First-principles data

Q: What does PET-OMAD-S (machine-learned potential) give for PdAuIn8 in C222?
A: The formation energy is -0.17 eV/atom.

Task: estimate the DFT (PBE) result for CeFeRuP2 in I-4m2.
Answer: formation energy -0.98 eV/atom

Task: estimate the MACE-MPA-0 (machine-learned potential) result for the cobalt platinum silicide CoPtSi$_2$ in #4.
Answer: formation energy -0.47 eV/atom

Q: What does MACE-MPA-0 (machine-learned potential) give for Ta3WC4 in C2/m (C2/m order with 46% unlike pairs)?
A: The formation energy is -0.44 eV/atom.

Task: estimate the SevenNet-l3i5 (machine-learned potential) result for the lanthanum scandium gallium oxide La$_2$ScGaO$_6$ in #225.
Answer: formation energy -2.99 eV/atom

Q: What does DFT (PBE) give for Er4Ni13C4 in Cmmm?
A: The formation energy is -0.36 eV/atom.

Q: What does DFT (PBEsol) give for MgGeNBi in #156?
A: The formation energy is -0.05 eV/atom.

Q: What does rev-vdW-DF2 give for WMo$_3$SeTe$_7$ in #156?
A: The formation energy is -0.25 eV/atom.

Q: What does DFT (PBE) give for Mg4Sn2SiGeO12 in R3?
A: The formation energy is -2.16 eV/atom.

Q: What does DFT (PBE) give for 2H-gallium phosphide?
A: The formation energy is -0.42 eV/atom.
In experiments on GaP (sphalerite, F-43m), the formation enthalpy is -0.54 eV/atom (298 K, from cell with black phosphorus, emf).

Q: What does DFT-LDA give for cesium azide in #123 (remark: doubtful: it includes the strain energy of another functional's geometry)?
A: The formation energy is -0.41 eV/atom.
When CsN3 (tetragonal, I4/mcm) is measured, the formation enthalpy is -20 kJ/mol, or -0.0518 eV/atom.

Q: What does DFT (PBEsol) give for Cs2Sr8Si3S5 in Fmm2 (remark: doubtful: it includes the strain energy of another functional's geometry)?
A: The formation energy is -0.94 eV/atom.

Q: What does DFT-LDA give for PbSi$_3$C$_4$ in #156?
A: The formation energy is 0.34 eV/atom.

Q: What does rev-vdW-DF2 give for Bi4NI in P3m1?
A: The formation energy is 0.18 eV/atom.

Q: What does MACE-MPA-0 (machine-learned potential) give for the hafnium niobium carbide HfNb$_4$C$_5$ in #166?
A: The formation energy is -0.66 eV/atom.

Task: estimate the PW91 result for Ge2As2STe4 in Cm (remark: doubtful: it includes the strain energy of another functional's geometry).
Answer: formation energy -0.02 eV/atom

Q: What does MACE-MPA-0 (machine-learned potential) give for intermetallic Au$_2$CuSn in #25?
A: The formation energy is -0.02 eV/atom.

Task: estimate the rSCAN result for trigonal ordered MoS<sub>0.25</sub>Se<sub>0.25</sub>Te<sub>1.5</sub> in No. 156 (remark: doubtful: it includes the strain energy of another functional's geometry).
Answer: formation energy -0.42 eV/atom

Task: estimate the r2SCAN meta-GGA result for Pb$_4$SeTe$_3$ in #123.
Answer: formation energy -0.53 eV/atom

Task: estimate the DFT (PBE) result for the barium scandium tantalum oxide Ba$_2$ScTaO$_6$ in #123.
Answer: formation energy -3.16 eV/atom

Q: What does AM05 give for InSn in Pm-3m?
A: The formation energy is 0.01 eV/atom.

Task: estimate the DFT-LDA result for intermetallic PdFe$_3$ in #65 (remark: doubtful: it includes the strain energy of another functional's geometry).
Answer: formation energy 0.16 eV/atom

Task: estimate the DFT (PBEsol) result for In3NAs2 in P3m1.
Answer: formation energy 0.06 eV/atom

Task: estimate the SevenNet-l3i5 (machine-learned potential) result for intermetallic CoCuAg$_2$ in #123.
Answer: formation energy 0.33 eV/atom

Task: estimate the DFT (PBEsol) result for Ti$_4$SiGe$_3$ in #8.
Answer: formation energy -0.50 eV/atom

Task: estimate the MACE-MPA-0 (machine-learned potential) result for the lanthanum lutetium scandium oxide La$_2$LuScO$_6$ in #6.
Answer: formation energy -3.64 eV/atom

Task: estimate the DFT (PBEsol) result for the yttrium scandium indium nitride Y$_3$Sc$_2$InN$_6$ in #10.
Answer: formation energy -1.55 eV/atom

Task: estimate the DFT (PBE) result for wurtzite InSb in P63mc (started as wurtzite).
Answer: formation energy -0.11 eV/atom
In the lab, InSb (zincblende, F-43m) shows a formation enthalpy of -30.5 kJ/mol (300 K).

Q: What does r2SCAN+D3(BJ) give for Zr2SeTe3 in Pm?
A: The formation energy is -1.18 eV/atom.

Task: estimate the DFT (PBEsol) result for α-quartz-type gallium arsenate.
Answer: formation energy -1.54 eV/atom
As measured, it has a formation enthalpy of -240.6 kcal/mol, or -1.739 eV/atom (298 K).

Q: What does WC give for Ru$_6$GeAs in #166 (remark: doubtful: it includes the strain energy of another functional's geometry)?
A: The formation energy is 0.22 eV/atom.

Task: estimate the DFT (PBE) result for the copper zinc aluminum antimonide CuZnAlSb$_2$ in #47.
Answer: formation energy 0.23 eV/atom